First-principles data

rhombohedral SbGaSe2Te [R3m, no. 160] by DFT-LDA => volume per atom 24.6 Å^3/atom
trigonal CsCdCoH6 [P312, no. 149], P = 6 GPa by r2SCAN meta-GGA => volume per atom 12.0 Å^3/atom
hexagonal Ga2AsTe [P63/mmc, no. 194] by MACE-MPA-0 (machine-learned potential) => volume per atom 22.4 Å^3/atom
orthorhombic V3Co4Ge2Si2 [Immm, no. 71] by MACE-MPA-0 (machine-learned potential) => volume per atom 12.6 Å^3/atom
orthorhombic ZrTaMo2S8 [Pmm2, no. 25], (010) in-plane biaxial strain of -1% by GFN1-xTB (tight binding) (remark: doubtful: it relaxed to a cell whose proportions differ from the given one's by over 8%) => volume per atom 17.9 Å^3/atom
tetragonal LiSmS2 [P4/mmm, no. 123] by GGA-PBEsol => volume per atom 20.8 Å^3/atom
orthorhombic ordered Hf0.5Ti0.5VGe [Cmcm, no. 63] by r2SCAN meta-GGA => volume per atom 15.7 Å^3/atom
Cd2Au2AsSb [P3m1] by MACE-MPA-0 (machine-learned potential) => volume per atom 23.1 Å^3/atom
monoclinic MgPbHg6Se8 [Pm, no. 6] by GGA-PBEsol => volume per atom 29.7 Å^3/atom
orthorhombic Ta2TiBi [Cmcm, no. 63] by r2SCAN meta-GGA => volume per atom 19.9 Å^3/atom
MoZn4Cd2 [I4/mmm] by r²SCAN+rVV10 => volume per atom 17.5 Å^3/atom
tetragonal LaPtCuIn2 [P4/nmm, no. 129] by GGA-PBEsol => volume per atom 21.7 Å^3/atom